{"compound": "hydroxylated monoclinic HfO2(-111), with 2.3 terminal OH and 2.3 bridging OH per nm², after replacing 4.6 OH per nm² by Cl", "system": "1.31 nm² cell", "method": "r²SCAN+rVV10", "remark": "from a provisional projection", "mean ICOHP per Cl-Hf bond, added Cl with 2 Hf neighbors [eV]": -3.10, "avg. Cl-Hf bond order from ICOBI, added Cl on 2 Hf": 0.47}